Computed values

An O atom (bonded to 1 In, 1 Ga and 1 Zn; 2.42 Å from the defect) at interstitial H (charge +1; as a hydroxyl; nearest metals Ga at 2.3 Å, In at 2.8 Å, Ga at 3.0 Å, Zn at 3.1 Å and Ga at 3.2 Å) in a-InGaZnO (In:Ga:Zn = 1:4:1) was studied in r²SCAN (remark: not checked against measurements; a learned potential made the glass; includes a lasting rearrangement of the glass; without the cell's charged background, about 0.2 eV higher per unit of positive charge; with the core hole its sign may differ), where its initial-state O 1s binding-energy shift (relative to its element's mean in the defect-free film) equals -0.64 eV and its initial-state O 1s binding-energy shift (relative to the same atom without the defect) equals 0.14 eV.

Within r²SCAN, an O atom (bonded to 1 In, 1 Ga and 2 Zn; 3.78 Å from the defect) at interstitial H (charge -1; as H on metal; nearest metals Ga at 1.6 Å, Zn at 1.8 Å, In at 2.5 Å, Zn at 2.7 Å and Ga at 3.1 Å) in a-InGaZnO (In:Ga:Zn = 4:1:1) (remark: not checked against measurements; a learned potential made the glass; usually not the lowest form at this charge; includes a lasting rearrangement of the glass; without the cell's charged background, about 0.2 eV higher per unit of positive charge; with the core hole its sign may differ) is found to have an initial-state O 1s binding-energy shift (relative to its element's mean in the defect-free film) of 0.31 eV and an initial-state O 1s binding-energy shift (relative to the same atom without the defect) of 0.04 eV.

Within r²SCAN, an O atom (bonded to 1 In and 3 Zn; 3.87 Å from the defect) at an O vacancy (charge 0; the missing O was bonded to 1 In and 3 Zn; nearest metals In at 1.5 Å, Zn at 1.9 Å, Zn at 2.2 Å, Zn at 2.9 Å and Zn at 3.3 Å) in a-InZnO (In:Zn = 1:1) (remark: not checked against measurements; a learned potential made the glass; with the core hole its sign may differ) is found to have an initial-state O 1s binding-energy shift (relative to its element's mean in the defect-free film) of -0.36 eV and an initial-state O 1s binding-energy shift (relative to the same atom without the defect) of -0.06 eV.

Within r²SCAN, an O atom (bonded to 4 Zn; 3.25 Å from the defect) at an O vacancy (charge 0; the missing O was bonded to 1 Ga and 3 Zn; nearest metals Ga at 1.5 Å, Zn at 1.6 Å, Zn at 2.7 Å, Zn at 2.8 Å and Zn at 3.1 Å) in a-GaZnO (Ga:Zn = 1:5) (remark: not checked against measurements; a learned potential made the glass; with the core hole its sign may differ) is found to have an initial-state O 1s binding-energy shift (relative to its element's mean in the defect-free film) of -0.59 eV and an initial-state O 1s binding-energy shift (relative to the same atom without the defect) of -0.06 eV.

An O atom (bonded to 1 In and 3 Zn; 3.72 Å from the defect) at interstitial H (charge -1; as H on metal; nearest metals Zn at 1.7 Å, In at 1.9 Å, Zn at 2.9 Å, Zn at 3.4 Å and Ga at 3.5 Å) in a-InGaZnO (In:Ga:Zn = 2:1:3) was studied in r²SCAN (remark: not checked against measurements; a learned potential made the glass; usually not the lowest form at this charge; includes a lasting rearrangement of the glass; without the cell's charged background, about 0.2 eV higher per unit of positive charge; with the core hole its sign may differ), where its initial-state O 1s binding-energy shift (relative to its element's mean in the defect-free film) equals 0.19 eV and its initial-state O 1s binding-energy shift (relative to the same atom without the defect) equals 0.13 eV.

An O atom (bonded to 3 In and 1 Ga; to 2 In and 1 Ga without the defect; 2.74 Å from the defect) at an O vacancy holding two H (charge 0; as two H on metals; the missing O was bonded to 3 Ga; nearest metals Ga at 1.6 Å, Ga at 2.1 Å, Ga at 2.4 Å, In at 3.3 Å and Ga at 3.4 Å) in a-InGaO (In:Ga = 1:1) was studied in r²SCAN (remark: not checked against measurements; a learned potential made the glass; includes a lasting rearrangement of the glass; with the core hole its sign may differ), where its initial-state O 1s binding-energy shift (relative to its element's mean in the defect-free film) equals -0.01 eV and its initial-state O 1s binding-energy shift (relative to the same atom without the defect) equals 0.35 eV.

An O atom (bonded to 2 Ga and 1 Zn; 2.93 Å from the defect) at an O vacancy with one H 2.3 Å away (charge -1; as H on metal; the missing O was bonded to 1 In, 1 Ga and 1 Zn; the metals nearest to the vacant site are Ga at 1.6 Å, In at 1.8 Å, Zn at 2.6 Å, Zn at 2.9 Å and Ga at 3.4 Å) in amorphous In-Ga-Zn oxide (In:Ga:Zn = 2:1:1) was studied in r²SCAN (remark: not checked against measurements; a learned potential made the glass; metals trap two of the electrons, and in HSE06 such forms are almost never as stable as charge +1; without the cell's charged background, about 0.2 eV higher per unit of positive charge; with the core hole its sign may differ), where its initial-state O 1s binding-energy shift (relative to its element's mean in the defect-free film) equals 0.29 eV and its initial-state O 1s binding-energy shift (relative to the same atom without the defect) equals -0.22 eV.

An O atom (bonded to 2 In and 1 Zn; to 2 In and 2 Zn without the defect; 3.09 Å from the defect) at an O vacancy holding one H (charge -1; as H on metal; the missing O was bonded to 2 In and 2 Zn; nearest metals Zn at 1.9 Å, In at 2.1 Å, Zn at 2.4 Å, In at 2.5 Å and Zn at 2.9 Å) in a-InZnO (In:Zn = 1:2) was studied in r²SCAN (remark: not checked against measurements; a learned potential made the glass; it may ionize in a larger cell; metals trap two of the electrons, and in HSE06 such forms are almost never as stable as charge +1; includes a lasting rearrangement of the glass; without the cell's charged background, about 0.2 eV higher per unit of positive charge; with the core hole its sign may differ), where its initial-state O 1s binding-energy shift (relative to its element's mean in the defect-free film) equals -0.41 eV and its initial-state O 1s binding-energy shift (relative to the same atom without the defect) equals -0.27 eV.